| formula | case | theory | remark | nuclear quadrupole coupling constant C_Q of ¹⁷O [MHz] | η_Q |
|---|---|---|---|---|---|
| amorphous In-Ga oxide (In:Ga = 1:1) | O atom (bonded to 2 In and 1 Ga; 2.53 Å from the defect) at interstitial H (charge -1; as H on metal; nearest metals Ga at 1.8 Å, In at 2.1 Å, In at 2.3 Å, In at 3.0 Å and Ga at 3.3 Å) | r2SCAN | such values missed their lab check; a learned potential made the glass; usually not the lowest form at this charge | 5.79 | 0.44 |
| a-In–Ga–Zn–O with cation ratio In:Ga:Zn = 1:1:4 | O atom (bonded to 2 In and 2 Zn at 2.02 to 2.19 Å), defect-free, quenched sample 6 | r2SCAN | such values missed their lab check; a learned potential made the glass; the sign means little, as η is near 1 | -2.63 | 0.98 |